Calculated properties

(0001) surface of AlN, hydrogen-terminated away from the reaction site, reaction GaH(g) + NH2* → NH(GaH2)* (insertion in a surface bond) at a surface Al atom, H on three top atoms in four, a neighbouring Al bears H, 1.00 nm² cell by r2SCAN+rVV10 (remark: the surface rearranged as it relaxed) => length of the new Ga-N bond in the product 1.83 Å, length of the new Ga-H bond in the product 1.52 Å